Computed values

Formula; Space group; Case; Functional; Result
NiCo2HfSi4; Pm; -; r²SCAN; density of electronic states g(E) within roughly 0.2 eV on either side of the Fermi level 0.526 states/eV per atom
CuTiO2; R-3m; -; WC; "density of electronic states g(E) within roughly 0.2 eV on either side of the Fermi level 0.561 states/eV per atom; Fermi velocity averaged over the Fermi surface 3.043 10⁵ m/s; G_VRH 48.23 GPa; VRH Young's modulus 132.2 GPa; ν_VRH 0.370; longitudinal acoustic velocity (polycrystalline average) 6.569 km s⁻¹"
Ti6BSi2; P-62m; (0001) biaxial strain, ε = -0.8%; PBEsol; "density of electronic states g(E) within roughly 0.2 eV on either side of the Fermi level 0.665 states/eV per atom; E(ε) − E(0) 1.808 meV atom⁻¹; average in-plane normal stress (+ tensile, − compressive) -2.583 GPa"
MgCo4Ge; P-6m2; at 15 gigapascals; LDA; "density of electronic states g(E) within roughly 0.2 eV on either side of the Fermi level 1.545 states/eV per atom; DOS spin polarization near EF -56.89 %; maximum atom-resolved spin moment 1.061 μB"
Au6SnGe; Pmm2; -; r2SCAN+SOC; density of electronic states g(E) within roughly 0.2 eV on either side of the Fermi level 0.267 states/eV per atom
AuPdCoFe; Pmmm; +3% shear, axes [001] and [100]; PBEsol; "density of electronic states g(E) within roughly 0.2 eV on either side of the Fermi level 0.860 states/eV per atom; Fermi velocity averaged over the Fermi surface 3.125 10⁵ m/s; DOS spin polarization near EF -68.75 %; maximum atom-resolved spin moment 3.006 μB; E(ε) − E(0) 4.775 meV atom⁻¹; shear stress σs 3.855 GPa"
AuNb; P4/nmm; in the NbW lattice; r²SCAN; density of electronic states g(E) within roughly 0.2 eV on either side of the Fermi level 0.619 states/eV per atom
Al6TaTi; Cmmm; (001) biaxial strain, ε = -2%; PBE; density of electronic states g(E) within roughly 0.2 eV on either side of the Fermi level 0.294 states/eV per atom
ZrHfC2; P4/mmm; in the HfTiC2 lattice; WC; density of electronic states g(E) within roughly 0.2 eV on either side of the Fermi level 0.139 states/eV per atom
FeLiP; P4/nmm; under uniaxial strain of +4.5% in the [110] direction; LDA; density of electronic states g(E) within roughly 0.2 eV on either side of the Fermi level 0.498 states/eV per atom
VTaC2; P-6m2; under uniaxial strain of -1% in the [0001] direction; PBE; "density of electronic states g(E) within roughly 0.2 eV on either side of the Fermi level 0.447 states/eV per atom; E(ε) − E(0) 1.074 meV atom⁻¹; uniaxial stress (tension positive) -3.394 GPa"
MoSnS4; -; two-dimensional crystal, both in-plane lattice constants changed by +1%; PBEsol; "density of electronic states g(E) within roughly 0.2 eV on either side of the Fermi level 0.408 states/eV per atom; E(ε) − E(0) 2.386 meV atom⁻¹; average in-plane stress (tensile positive) 0.942 N/m"
Al2CuRh; P4/mmm; (001) biaxial strain, ε = +2%; PBE; "density of electronic states g(E) within roughly 0.2 eV on either side of the Fermi level 0.372 states/eV per atom; Fermi velocity averaged over the Fermi surface 6.024 10⁵ m/s; E(ε) − E(0) 5.563 meV atom⁻¹; average in-plane normal stress (+ tensile, − compressive) 3.095 GPa"
TaTiN2O; Fmmm; -; LDA; "density of electronic states g(E) within roughly 0.2 eV on either side of the Fermi level 0.588 states/eV per atom; maximum atom-resolved spin moment 0.000 μB"
gamma-TiCu; P4/nmm; +1.5% biaxial strain in the (110) plane; PBEsol; "density of electronic states g(E) within roughly 0.2 eV on either side of the Fermi level 0.606 states/eV per atom; Fermi velocity averaged over the Fermi surface 3.827 10⁵ m/s; E(ε) − E(0) 4.815 meV atom⁻¹; average in-plane normal stress (+ tensile, − compressive) 3.857 GPa"
CdHgSbF; P-6m2; on the lattice of CdHgAsF; PBE+D3(BJ); "density of electronic states g(E) within roughly 0.2 eV on either side of the Fermi level 0.153 states/eV per atom; Fermi velocity averaged over the Fermi surface 7.238 10⁵ m/s"